Calculated properties

With r²SCAN, we obtain for CaGa2H2 [P-3m1] a modulus of elasticity in shear of 46 GPa and a Young's modulus of 107 GPa.

With r²SCAN, we obtain for a SrAu₃In₃(012) slab [Pmmn] a work function φ of 4.0 eV.

Calculations on Sr₂₃BeHf₄O₃₂ [Cm] with r2SCAN0 yield a mean atomic volume of 17 A^3/atom.

Calculations on BaRhIn₆ [P4/mmm] with r²SCAN yield a bulk modulus B of 58 GPa.

Calculations on a H interstitial defect (Hᵢ) in Ag₁₇In₉ [Cm] with r²SCAN yield an interstitial hydrogen binding energy of -0.81 eV, an effective volume of one added hydrogen atom of 7.5 Å3 and a total magnetic moment of the cell with one extra H atom relative to the pristine cell of 0.00 μ_B.

Calculations on a S₂O₅F₂(111) slab [P4̄2₁c] with r2SCAN+rVV10 yield an E_surf of 0.1 J/m^2.

With RPA, on RPBE's structures, we obtain for a Sc₂AgS(010) slab [Cmcm] a CO adsorption energy (RPA) of -0.45 eV.

Calculations on Na₃AgSe₂ [Ibam] with r²SCAN yield a bulk modulus B of 32 GPa.